Formula & Space group & System & Theory & Remark & Result \\
\hline
OH-terminated α-cristobalite SiO$_2$(101) with 4.9 single Si-OH groups per nm² & - & gain peak (mostly the antisymmetric deformation of CH3 bonded to N) in the infrared difference spectrum (after less before, reacting groups only, field normal to the surface, 20 cm-1 line width) of the step La-O-H* + Hf(NMe2)4 → La-O-Hf(NMe2)3* + HNMe2 (earlier: LaCp3 binds at O-H and loses Cp as CpH, then H2O replaces the grafted group's Cp with OH, releasing CpH (twice)), A$_{cell}$ = 1.6 nm² & r2SCAN+rVV10 & such values missed their lab check in r2SCAN+rVV10; other bonds also changed, which the equation doesn't show; the product may have lower forms & harmonic wavenumber 1469 cm-1 \\
α-aluminum(III) oxide & R-3c & calcium-hafnium pair (Ca$_{\mathrm{Al}}$–Hf$_{\mathrm{Al}}$), charge +2, spin 1, about C1 symmetry, nucleus: Al with 6 O at 1.79 to 2.16 Å, 5.86 Å from the atom with the most spin & r2SCAN on HSE06 geometries & the isotropic part lacks core polarization & isotropic ²⁷Al hyperfine coupling a -9.20 MHz; axial ²⁷Al hyperfine coupling b (A∥ = a + 2b) 0.16 MHz \\
SiH2(NEt2)2 adsorbed on bare β-Ga2O3(010) & - & coverage 0.49 per nm², reacted: split into SiC8H21N2 (on Ga and O) and H (on Ga), 1 Si-H bond opened & HSE06-D3//r2SCAN+rVV10 & not checked against measurements; the surface is metastable, as it has a lower form; other products may be lower & reactive adsorption energy from the gas (negative if exothermic) -3.89 eV \\
anatase (titanium(IV) oxide) & - & magnesium on the titanium site (Mg$_{\mathrm{Ti}}$), N↑ − N↓ equivalent to 1 μB at q = +1 and 0 μB at q = 0 & HSE & the same atoms are lower as another defect; such values missed their lab check & effective phonon energy (charge +1, along the +1/0 configuration coordinate) 38 meV; relaxation energy (charge 0, from the geometry of charge +1) 1.56 eV; Huang Rhys factor (charge 0, from the geometry of charge +1) 32; effective phonon energy (charge 0, along the +1/0 configuration coordinate) 44 meV; emission width at 0 K (electron capture at charge +1) 0.64 eV \\
ordered Hf$_{0.5}$Zr$_{0.5}$O$_2$ & Pc & fluorine-scandium pair (F$_{\mathrm{O}}$–Sc$_{\mathrm{Hf}}$), polar orthorhombic phase, Hf and Zr in alternate (001) planes, charge 0, on the O site with 2 Hf at 2.04 to 2.13 Å and 1 Zr at 2.17 Å, atom: Hf with 6 O at 2.02 to 2.23 Å and 1 F at 2.25 Å, 2.3 Å from the defect & r²SCAN & - & Bader charge of Hf (ground state) 2.66 e; change in the Bader charge of Hf (from the perfect crystal) 0.00 e \\
o-hafnium(IV) oxide & Pca2$_1$ & carbon-magnesium pair (C$_{\mathrm{O}}$–Mg$_{\mathrm{Hf}}$), charge +2, at a 3-fold site of O, C1 symmetry, local vibrational mode: the 3rd highest of 3 & PBEsol at r2SCAN's lattice & its lab check passed, but had no case like this; may lie within the host's longitudinal optical band & harmonic wavenumber 780 cm-1 \\
non-crystalline Si$_2$N$_2$O with 1.7 NH$_2$, 3.4 OH and 3.4 NH terminations per nm² & - & surface Si atom (bonded to O and 3 N, and to O of the adsorbate; 2.0 Å below the adsorbate-free surface's top heavy atom) beside intact adsorbed butanal, adsorption density 0.85 nm⁻² & HSE06 ΔSCF on r2SCAN+rVV10 geometries & its lab check passed, but had no case like this; one small patch, and a learned potential made the glass; the surface is metastable, as it has a lower form & core-level Si 2p3/2 binding energy (from the vacuum level of the adsorbate-free surface, calibrated to one measured line) 107.36 eV; core-level Si 2p3/2 binding-energy shift (relative to the substrate's own line) 0.66 eV \\
SiH$_3$N(CH$_3$)$_2$* → SiH$_2$N(CH$_3$)$_2$* + H* step on Si-terminated CoSi$_2$(111) at a CH$_2$CHCH$_2$ precoverage of 6.3 nm⁻² & - & lateral cell area: 1.12 nm² & RPBE//rev-vdW-DF2 & the surface itself rearranges; the search may have missed a lower arrangement of the layer; no saddle, and the path may rise further; the reactant is unbound in this method, so this means little & energy of the proposed path's top above the adsorbed reactant 2.60 eV \\